Formula	Symmetry	System	Theory	Cell volume per atom [Å³/atom]
Cd3 Se2 Te4 Zn3	#8	-	GGA-PBEsol	28.9
ordered BeSe0.5Te0.5	#122	+1.5% biaxial strain in the (100) plane	r²SCAN	20.2